{"compound": "Cs4Te2Se3S", "space_group": "Pm", "method": "a fit to the RPA's screening (on r2SCAN's bands)", "range-separation parameter [Å⁻¹]": 1.15}
{"compound": "aluminum niobium oxide (AlNb3O6)", "space_group": "P6322", "method": "a fit to the RPA's screening (on r2SCAN's bands)", "range-separation parameter [Å⁻¹]": 1.42}
{"compound": "lanthanum lutetium scandium oxide (LaLuSc2O6)", "space_group": "Pmc21", "method": "a fit to the RPA's screening (on r2SCAN's bands)", "range-separation parameter [Å⁻¹]": 1.46}
{"compound": "B2O3-II", "method": "a fit to the RPA's screening (on r2SCAN's bands)", "range-separation parameter [Å⁻¹]": 1.57}